Calculated properties

YAgF4 in Cmmm, no. 65 by r2SCAN+SOC -> SOC-induced valence-band spin splitting 0.00 meV, VB spin-splitting coefficient α 0.00 eV Å, energy separation of the spin-split conduction bands 0.00 meV, conduction-band spin-splitting constant α 0.00 eV Å
SrCPH6I3 in Pm by r2SCAN+SOC -> SOC-induced valence-band spin splitting 9 meV, VB spin-splitting coefficient α 0.11 eV Å, energy separation of the spin-split conduction bands 0.00 meV, conduction-band spin-splitting constant α 0.07 eV Å
ordered Mg0.75Hg0.25O in Pmn2_1, no. 31 by r2SCAN+SOC -> SOC-induced valence-band spin splitting 0.00 meV, energy separation of the spin-split conduction bands 0.00 meV
InRhF6 in C2/m, no. 12 by r2SCAN+SOC -> SOC-induced valence-band spin splitting 0.00 meV, VB spin-splitting coefficient α 0.00 eV Å, energy separation of the spin-split conduction bands 0.00 meV, conduction-band spin-splitting constant α 0.00 eV Å